Calculated properties

We ran HISS on the vacancy–B complex (V(Si)–B(Si)) in zinc blende Si₀.₅Ge₀.₅ [F4̄3m] (atomically ordered alloy, net magnetization 0 μB/cell (q = +1), 1 μB/cell (q = 0)) (remark: the same atoms are lower as another defect; this method missed its lab check) and found that its E(+/0) - E_VBM is 0.29 eV and its E_CBM - E(+/0) is 1.06 eV.
When Be on C's site next to O on C's site in C [Fd-3m] (net spin 1 μB at charge +1 and 0 μB at charge 0) is calculated with HISS (remark: this method missed its lab check), the E(+/0) - E_VBM is 0.59 eV and the E_CBM - E(+/0) is 5.43 eV.
We ran hybrid DFT (HSE06) on La on Zr's site in HfZrO4 [Pc] (net spin 3 μB at charge +2 and 2 μB at charge +1) (remark: the same atoms are lower as another defect; the spin is unsure; the host itself traps this carrier about as well) and found that its E(2+/+) - E_VBM is 0.47 eV and its E_CBM - E(2+/+) is 5.15 eV.
We ran r2SCAN with HSE06 band edges on a Ce substitutional on Hf in zircon-type hafnium silicate (remark: less sure for a partly filled d or f shell; may be too deep; the host's gap may be too narrow; not checked against measurements) and found that its E(0/-) - E_VBM is 4.10 eV and its E_CBM - E(0/-) is 3.15 eV.
We ran DD-r2SCAN on the F–Fe complex (Fᵢ–Fe(Ga)) in GaN (gallium nitride) (μ_tot(q = 0) = 4 μB, μ_tot(q = -1) = 5 μB) (remark: the same atoms are lower as another defect) and found that its E(0/-) - E_VBM is 1.05 eV and its E_CBM - E(0/-) is 2.64 eV.
We ran hybrid DFT (HSE06) on Al on La's site in hexagonal La2O3 [P-3m1] (remark: r2SCAN misplaces the host's 4f levels; the host's gap may be too narrow) and found that its E(0/-) - E_VBM is 4.81 eV and its E_CBM - E(0/-) is 0.43 eV.
We ran hybrid DFT (HSE06) on an As substitutional on Zn in cubic ordered Mg₀.₂₅Zn₀.₇₅Se [P4̄3m] (alloy with an ordered atomic arrangement) (remark: the host's gap may be too narrow) and found that its E(+/0) - E_VBM is 1.78 eV, its E_CBM - E(+/0) is 0.86 eV, its E(0/-) - E_VBM is 2.30 eV and its E_CBM - E(0/-) is 0.33 eV.
When Ru on Pb's site in rock-salt PbSe [Fm-3m] is calculated with G0W0@r2SCAN + r2SCAN+rVV10 relaxation energies (remark: spin-orbit coupling matters here, and is left out; less sure for a partly filled d or f shell; a doubtful quasiparticle; not converged with the cell's size; not checked against measurements), the E(+/0) - E_VBM is 0.64 eV.
We ran DD-r2SCAN on the F–Zn complex (Fᵢ–Zn(In)) in bixbyite indium oxide [Ia3̄] (lowest-energy configuration for each charge state) (remark: the pair may not be bound; not checked against measurements) and found that its E(-/2-) - E_VBM is 2.27 eV, its dε(-1/-2)/dP, referenced to the VBM is 0 meV/GPa and its pressure coefficient of EC − ε(-1/-2) is 36 meV/GPa.
When a Mn substitutional on Al in α-alumina (μ_tot(q = +1) = 3 μB, μ_tot(q = 0) = 4 μB) is calculated with DD-r2SCAN, the E(+/0) - E_VBM is 3.22 eV and the E_CBM - E(+/0) is 6.93 eV.
We ran hybrid DFT (HSE06) on B on Si's site next to Mg on Si's site in α-quartz SiO2 [P3221] (in its lowest form at each charge) (remark: not checked against measurements) and found that its E(-/2-) - E_VBM is 3.46 eV.
When Hf on Al's site in wurtzite AlN [P63mc] (net spin 1 μB at charge 0 and 2 μB at charge -1) is calculated with DD-r2SCAN (remark: the spin is unsure), the E(0/-) - E_VBM is 5.98 eV and the E_CBM - E(0/-) is 0.66 eV.